r2SCAN predicts that an O atom (bonded to 1 In, 2 Ga and 1 Zn; 3.30 Å from the defect) at an O vacancy holding two H (charge 0; as two H on metals; the missing O was bonded to 1 In and 3 Zn; nearest metals Zn at 1.9 Å, In at 2.0 Å, Zn at 2.1 Å, Zn at 2.9 Å and Zn at 3.1 Å) in InGaZnO₄ (amorphous, low density, 4.75 g/cm³) (remark: not checked against measurements; a learned potential made the glass; with the core hole its sign may differ) has an initial-state O 1s binding energy relative to the average for oxygen in the defect-free film of 0.60 eV and an initial-state O 1s core-level binding energy shift relative to the same atom in the defect-free structure of 0.01 eV.
r2SCAN gives an O atom (neighbours In at 2.05 Å (which has 5 O), In at 2.11 Å (6 O), Zn at 2.16 Å (5 O), In at 2.19 Å (6 O)) in amorphous In-Ga-Zn oxide (In:Ga:Zn = 4:1:1) (defect-free, quenched sample 3) (remark: not checked against measurements; a learned potential made the glass) an initial-state O 1s binding energy relative to the average for oxygen in the defect-free film of 0.16 eV.
r2SCAN gives an O atom (bonded to 2 In and 2 Zn; 3.66 Å from the defect) at an O vacancy (charge 0; the missing O was bonded to 4 Zn; nearest metals Zn at 1.5 Å, Zn at 1.9 Å, Zn at 2.2 Å, Zn at 2.3 Å and Zn at 3.3 Å) in a-In-Zn-O (cation ratio In:Zn = 1:3) (remark: not checked against measurements; a learned potential made the glass; includes a lasting rearrangement of the glass; with the core hole its sign may differ) an initial-state O 1s binding energy relative to the average for oxygen in the defect-free film of -0.01 eV and an initial-state O 1s core-level binding energy shift relative to the same atom in the defect-free structure of -0.09 eV.
r2SCAN predicts that an O atom (bonded to 1 In, 1 Ga and 2 Zn; 2.94 Å from the defect) at an O vacancy holding two H (charge +2; as one H on metal and a hydroxyl; the missing O was bonded to 2 In and 2 Ga; nearest metals Ga at 1.8 Å, Ga at 2.2 Å, In at 2.4 Å, In at 2.5 Å and Zn at 3.5 Å) in amorphous In-Ga-Zn oxide (In:Ga:Zn = 4:2:3) (remark: not checked against measurements; a learned potential made the glass; without the cell's charged background, about 0.2 eV higher per unit of positive charge; with the core hole its sign may differ) has an initial-state O 1s binding energy relative to the average for oxygen in the defect-free film of 0.44 eV and an initial-state O 1s core-level binding energy shift relative to the same atom in the defect-free structure of -0.02 eV.